Simulation summary

compound  case  method  remark  desorption energy of the etch product [eV]
α-AlF₃(011̄2) at the pentacoordinated surface site  reaction Al(CH3)2* + F* → Al vacancy + AlF(CH3)2(g) at a top Al atom (originally bonded to 5 F), 1.92 nm^2 surface supercell  RPBE//r²SCAN+rVV10  not checked against measurements  1.02
SnF₄ (001)  reaction Sn(CH3)3* + F* → Sn vacancy + SnF(CH3)3(g) at a top Sn atom (originally bonded to 6 F), 1.65 nm^2 surface supercell  r²SCAN+rVV10  not checked against measurements; a state may be metastable  2.54
CuCl₂ (001)  reaction Cu(PMe3)* + 2 Cl* → Cu vacancy + CuCl2(PMe3)(g) at a top Cu atom (originally bonded to 4 Cl), 1.67 nm^2 surface supercell  r²SCAN+rVV10  not checked against measurements; a lower magnetic state may exist; a state may be metastable  2.49
fluorine-terminated bixbyite-type In₂O₃(111) with a F surface density of 3.4 nm⁻²  reaction In(CH3)2* + F* → In vacancy + InF(CH3)2(g) at a top In atom (originally bonded to 3 O and 3 F), 1.78 nm^2 surface supercell  ωB97M-V//r²SCAN+rVV10  not checked against measurements; a state may be metastable  2.53
HfF₄ in the amorphous phase  reaction HfCl* + 3 F* → Hf vacancy + HfF3Cl(g) at a top Hf atom (originally bonded to 6 F), 1.39 nm^2 surface supercell  RPBE//r²SCAN+rVV10  not checked against measurements; one site of one small amorphous model  0.59
(100)-oriented δ-ZnCl₂ surface  reaction Zn(HCOO)* + Cl* → Zn vacancy + ZnCl(HCOO)(g) at a top Zn atom (originally bonded to 4 Cl), 1.82 nm^2 surface supercell  RPBE//r²SCAN+rVV10  not checked against measurements  1.30
LaF3(0001)  reaction La(THF)* + 3 F* → La vacancy + LaF3(THF)(g) at a top La atom (originally bonded to 9 F), 1.33 nm² cell  ωB97M-V//r²SCAN+rVV10  not checked against measurements  6.40
amorphous HfO₂ (6.7 F nm⁻²)  reaction HfH3* + F* → Hf vacancy + HfH3F(g) at a top Hf atom (originally bonded to 5 F and 1 O), 1.19 nm^2 surface supercell  HSE06-D3(BJ)//r²SCAN+rVV10  not checked against measurements; one patch of a glass that a learned potential made; the surface is metastable, as it has a lower form  4.78